DFT results

cubic Y2O3, Ge at the Y position paired with Si at the Y position (Ge_Y–Si_Y), charge +2, on the Y site with 6 O at 2.25 to 2.33 Å, atom: Si with 4 O at 1.66 to 1.69 Å, part of the defect
functional: r²SCAN ΔSCF
remark: such values missed their lab check; the frozen core may make Si's shifts 10 to 20% too large
Si 2p BE shift referenced to the silicon-on-yttrium defect with charge +1: 0.03 eV
initial-state term of ΔE_B(Si 2p) (reference: Si on the Y site, defect charge +1): 0.02 eV
final-state contribution to the Si 2p core-level shift relative to Si on the Y site in charge state +1: 0.01 eV

HfO2/SiO2 on a (001)-oriented silicon substrate, Si atom (bonded to 4 O at 1.61 to 1.63 Å; 3.0 Å from the defect's centre; 1.1 Å into the amorphous SiO2 from the SiO2/HfO2 interface nearest the channel's upper face) at an O vacancy (charge 0; 0.9 Å into the amorphous SiO2 from the SiO2/HfO2 interface nearest the channel's upper face) in a stack
functional: HSE06 ΔSCF
remark: atoms' shifts narrowly missed their lab check; one small model of the interface; includes a wider rearrangement of the stack; its carriers may lie in a trap of the stack's own; atoms move off their sites; a lower structure may be missing; the frozen core made Si's shifts 12% too large in test molecules; not converged with the cell's size
Si 2p BE shift vs. the same atom without the defect: 0.16 eV

SiO2 on Si(110), Si atom (bonded to 1 F at 1.57 Å and 3 O at 1.58 to 1.61 Å; bonded to the added F; 4.3 Å into the amorphous SiO2 from the interface) at a Si dangling bond (backed by three O) with added F (charge 0; 4.6 Å into the amorphous SiO2 from the interface) in a stack
functional: HSE06 ΔSCF
remark: atoms' shifts narrowly missed their lab check; one small model of the interface; the frozen core made Si's shifts 12% too large in test molecules; includes this model's interface dipole
silicon 2p core-electron binding energy relative to its average inside the Si with the defect absent: 4.02 eV

Si4O5N2 on Si(001), Si atom (bonded to 3 O at 1.59 to 1.73 Å and 1 N at 1.68 Å; 1.8 Å from the defect's centre; 1.4 Å into the amorphous Si4O5N2 from the interface) at an N vacancy (charge +1; 1.9 Å into the amorphous Si4O5N2 from the interface) in a stack
functional: PBEsol ΔSCF on HSE06 geometries
remark: atoms' shifts narrowly missed their lab check; one small model of the interface; atoms move off their sites; the frozen core made Si's shifts 12% too large in test molecules
Si 2p BE shift vs. the same atom without the defect: 1.36 eV
ΔE_B^initial(Si 2p) vs. the same atom without the defect: 1.31 eV
final-state term of ΔE_B(Si 2p) relative to the same atom in the defect-free model: 0.05 eV